Within ωB97M-V/SMD//B3LYP-D4 with 12 explicit outer waters, the aqueous equilibrium [MoOF2(OH)2]⁻ + HF ⇌ [MoOF3(OH)(H2O)]⁻ (remark: not checked against measurements, and ωB97M-V/SMD's mean absolute error on binding constants is 1.8 log units) is found to have a log10 equilibrium constant (25 °C) of 5.0 and a ΔrG⦵(25 °C) of -28.4 kJ mol⁻¹.
the reaction of [Ti(OH)4(H2O)2] with C4H7NO4 in water to give [Ti(C4H5NO4)(OH)2(H2O)] and 3 H2O (ligand, in any protonation state: iminodiacetate) was studied in r2SCAN-D4/SMD//B3LYP-D4 with 12 explicit outer waters (remark: not checked against measurements, and ωB97M-V/SMD's mean absolute error on binding constants is 1.8 log units), where its log10 equilibrium constant (25 °C) equals 12.2.